Task: estimate the r2SCAN with semicore states result for a Ga atom (bonded to 5 O at 1.84 to 2.13 Å) in low-density a-InGaZnO₄ model with ρ = 5.24 g·cm⁻³ (quenched, defect-free, sample ID 5) (remark: such values missed their lab check; a learned potential made the glass).
Answer: ⁷¹Ga quadrupolar coupling constant C_Q 11.7 MHz

Q: What does r2SCAN give for a Ga atom (bonded to 4 O; 2.83 Å from the defect) at an O vacancy (charge +2; the missing O was bonded to 3 Ga; nearest metals Ga at 2.6 Å, Ga at 2.8 Å, Ga at 2.8 Å, Ga at 3.0 Å and Ga at 3.2 Å) in amorphous Ga2O3 (remark: such values missed their lab check; a learned potential made the glass)?
A: The ⁷¹Ga quadrupolar coupling constant C_Q is -17.7 MHz and the quadrupolar asymmetry parameter ηQ is 0.21.